Computed values

ScGaMgSe₂Te₂ (C2, monoclinic) by r2SCAN+rVV10 => average volume per atom 30.4 Å3/atom
BaSrZnWO6 (F-43m) by LDA+U => average volume per atom 12.5 Å3/atom
InAgSc₂ (P4/mmm, tetragonal), at 1 GPa by LDA => average volume per atom 19.5 Å3/atom
MnHgCl2 (C2/m), +1.6% biaxial strain in the (010) plane by r2SCAN => average volume per atom 27.9 Å3/atom
SnInAg₂Sb₂ (R3m, rhombohedral) by PBEsol => average volume per atom 25.0 Å3/atom
CuAg₂Pt₃ (P3̄m1, trigonal) by r2SCAN => average volume per atom 15.2 Å3/atom
Ba2MgS2I2 (I4/mmm) by SevenNet-0 (machine-learned potential) => average volume per atom 33.3 Å3/atom
TiMgN₂ (I4₁/amd, tetragonal) by PBEsol => average volume per atom 9.6 Å3/atom